DFT results

[DFT-LDA] zinc blende Al0.67Sc0.33N co-doped with 8.33% Ca and 8.33% Ti on the cation sites, zero external stress, random alloy modelled by one Al24Sc16Ti4Ca4N48 SQS (remark: not checked against measurements): a = 4.577 Å
[DFT-LDA] rutile cell of 8 TiO2 formula units with 2 Ti replaced with Al and 1 O atom removed, (101) film held at 50% of the full epitaxial strain for a MoO2 substrate, most favorable configuration found, space group P1, ideal rutile coordinate system (remark: not checked against measurements; the film keeps a shear from its dopants' order): lattice constant a = 4.529 Å, lattice constant b = 4.660 Å, c = 2.907 Å
[r2SCAN meta-GGA] layered hexagonal ZnO co-doped with 4.17 cat% Li and 4.17 cat% B, held flat, zero external stress, random alloy modelled by one Zn44Li2B2O48 SQS (remark: not checked against measurements): a = 3.356 Å, lattice parameter c = 4.578 Å
[r2SCAN meta-GGA] Pca2₁ HfO2 with 3.12% Al on cation sites and 1.56% H on anion sites, zero external stress, random alloy modelled by one Hf31AlO63H SQS (remark: not checked against measurements): a = 5.246 Å, b = 5.016 Å, lattice parameter c = 5.042 Å
[DFT-LDA] Mg-doped layered hexagonal ZnS (25% of cation sites, layers held flat), zero external stress, random alloy modelled by one Zn36Mg12S48 SQS (remark: not checked against measurements): a = 3.991 Å, lattice parameter c = 5.484 Å
[r2SCAN+rVV10] cubic rocksalt (B1) GaN with lithium and phosphorus substituting 12.5% and 12.5% of the cations, respectively, zero external stress, random alloy modelled by one Ga36Li6P6N48 SQS (remark: not checked against measurements): a = 4.188 Å
[DFT (PBEsol)] O-doped layered hexagonal AlN, held flat, with O on 6.25% of anion sites and 2.08% of cation sites vacant for compensation, clamped to the wurtzite phase's (0001) plane at -1% biaxial strain, Al47N45O3 cell (remark: not checked against measurements): a = 3.083 Å, lattice parameter c = 4.440 Å
[r2SCAN meta-GGA] polar o-HfO2 with 6.25% of the cations replaced by La, placed by filling adjacent cation planes normal to its b axis in turn, and 1.56% of the O sites vacant for compensation, Hf30La2O63 cell at its equilibrium lattice parameters (remark: not checked against measurements): a = 5.282 Å, b = 5.060 Å, lattice parameter c = 5.102 Å
[DFT (PBEsol)] rock salt AlN with In on 4.17% of the cation sites and La on 4.17% of the cation sites, stress-free, one quasi-random Al44In2La2N48 cell (remark: not checked against measurements): a = 4.155 Å
[DFT (PBEsol)] layered Ruddlesden-Popper perovskite Ba4Zr3O10, (001) film, -2% biaxial strain, Cmce, axes of the ideal Ruddlesden-Popper cell with a ≤ b (remark: not checked against measurements; the Ruddlesden-Popper cell can't hold tilts that may lower it): lattice constant a = 4.099 Å, lattice constant b = 4.099 Å, c = 30.527 Å, unit-cell volume per formula unit (V/Z) = 256.42 Å^3, mean bridging-anion bond angle between neighbouring octahedra = 169.4 deg
[r2SCAN+rVV10] zinc blende GaN co-doped with 16.7% Sr and 16.7% Si on the cation sites, zero external stress, random alloy modelled by one Ga32Sr8Si8N48 SQS (remark: not checked against measurements): a = 4.601 Å
[r2SCAN meta-GGA] layered hexagonal AlN co-doped with 16.7 cat% Mg and 16.7 cat% Ti, held flat, pinned to the wurtzite polymorph's (0001) surface mesh, biaxial in-plane strain of -1%, cation disorder from a single Al32Mg8Ti8N48 SQS (remark: not checked against measurements): a = 3.157 Å, lattice parameter c = 4.473 Å
[DFT-LDA] vacancy-compensated Gd-doped Pca2₁ Hf0.25Zr0.75O2, Gd on 6.25% of cation sites and vacancies on 1.56% of O sites, zero external stress, random alloy modelled by one Zr23Hf7Gd2O63 SQS (remark: not checked against measurements): a = 5.221 Å, b = 5.025 Å, lattice parameter c = 5.054 Å
[DFT (PBEsol)] layered hexagonal AlN co-doped with 4.17 cat% In and 4.17 cat% Lu, held flat, zero external stress, random alloy modelled by one Al44In2Lu2N48 SQS (remark: not checked against measurements): a = 3.343 Å, lattice parameter c = 4.222 Å
[DFT-LDA] perovskite-type BaTiO3/BaZrO3 superlattice with (110) interfaces, 3 and 1 cation planes in turn, stress-free, space group Pmm2, pseudocubic axes a ≤ b (remark: not checked against measurements): lattice constant a = 3.971 Å, lattice constant b = 3.971 Å, c = 4.076 Å, unit-cell volume per formula unit (V/Z) = 64.28 Å^3, mean bridging-anion bond angle between neighbouring octahedra = 174.9 deg
[r2SCAN+rVV10] anatase TiO2 with 1 Bi for Ti and 1 interstitial H in 16 formula units, lowest arrangement found, stress-free, space group Pm, the ideal anatase cell's axes a ≤ b (remark: not checked against measurements): lattice constant a = 3.778 Å, lattice constant b = 3.802 Å, c = 9.887 Å, unit-cell volume per formula unit (V/Z) = 35.50 Å^3, largest absolute difference between a cell angle and 90° = 0.3 deg
[DFT-LDA] hexagonal AlN (layered, sheets fixed flat) with an average Y cation-site occupancy of 25% and the dopants limited to every second layer perpendicular to c, Al36Y12N48 cell at its equilibrium lattice parameters (remark: not checked against measurements): a = 3.540 Å, lattice parameter c = 4.227 Å
[DFT-LDA] rock-salt AlN with 12.5% of the cations replaced by Mg and 4.17% of the N atoms removed for charge neutrality, zero external stress, random alloy modelled by one Al42Mg6N46 SQS (remark: not checked against measurements): a = 4.055 Å
[DFT-LDA] zinc blende ZnO co-doped with 16.7% Na and 16.7% Ga on the cation sites, zero external stress, random alloy modelled by one Zn32Na8Ga8O48 SQS (remark: not checked against measurements): a = 4.545 Å
[r2SCAN meta-GGA] layered hexagonal (held flat) Al0.75Sc0.25N with Ca on 4.17% of the cation sites and O on 4.17% of the anion sites, stress-free, one quasi-random Al34Sc12Ca2N46O2 cell (remark: not checked against measurements): a = 3.413 Å, lattice parameter c = 4.325 Å
[DFT (PBEsol)] zinc blende GaN co-doped with 16.7% Be and 16.7% Ge on the cation sites, zero external stress, random alloy modelled by one Ga32Be8Ge8N48 SQS (remark: not checked against measurements): a = 4.404 Å
[r2SCAN meta-GGA] FE o-phase ZrO2 (Pca2_1) containing clusters of adjacent substitutional Al atoms (12.5% of cations) and compensating O vacancies (3.12% of O sites), Zr28Al4O62 cell at its equilibrium lattice parameters (remark: not checked against measurements): a = 5.265 Å, b = 5.023 Å, lattice parameter c = 5.063 Å
[r2SCAN meta-GGA] Ta4N3 (I4/mmm), vacancy-ordered rock-salt structure: lattice constant a = 4.381 Å, c = 8.578 Å
[DFT-LDA] rock salt AlN with Li on 4.17% of the cation sites and Hf on 8.33% of the cation sites, stress-free, one quasi-random Al42Hf4Li2N48 cell (remark: not checked against measurements): a = 4.078 Å